Simulation summary

## hexagonal YbHgSn [P6<sub>3</sub>mc], (0001)-plane biaxial strain: +1%
DFT (r2SCAN) results
remark: doubtful
density of states within about 0.2 eV of the Fermi level: 0.746 states/eV per atom

## NbPO5 [P4/nmm], -0.8% biaxial strain in the (100) plane
DFT-PBEsol results
lowest optical phonon at the zone centre (negative if imaginary): -32.83 cm⁻¹

## orthorhombic ordered Ga<sub>0.25</sub>Al<sub>0.75</sub>Sb<sub>0.5</sub>As<sub>0.5</sub> [Pmm2]
DFT (r2SCAN) results
density: 4.347 g/cm³
mean distance to the nearest neighbour: 2.533 Å
lattice constant a: 4.189 Å
lattice constant b: 8.380 Å
lattice constant c: 5.921 Å
mean distance from As to its 4 nearest neighbours: 2.503 Å

## orthorhombic ordered In<sub>0.75</sub>Al<sub>0.25</sub>P<sub>0.75</sub>As<sub>0.25</sub> [Amm2], (010)-plane biaxial strain: -2.4%
SCAN+rVV10 results
volume: 24 Å³ per atom

## monoclinic RhCu<sub>5</sub> [P2/m]
N12 results
density of states within about 0.4 eV of the Fermi level: 0.509 states/eV per atom

## antiperovskite Co<sub>3</sub>InN
DFT-PBEsol results
density of states within about 0.4 eV of the Fermi level: 0.785 states/eV per atom
spin polarisation near the Fermi level: -36.23 %
largest spin moment on one atom: 0.852 μB

## tetragonal CoIn<sub>2</sub>Cu [P4/mmm]
PBEsol+SOC results
remark: not the ground state
magnetic moment: 0.2 μB per atom

## monoclinic ordered Sr<sub>0.25</sub>Ca<sub>0.75</sub>Hg<sub>2</sub> [Cm]
PET-OMAD-S (machine-learned potential) results
volume: 25 Å³ per atom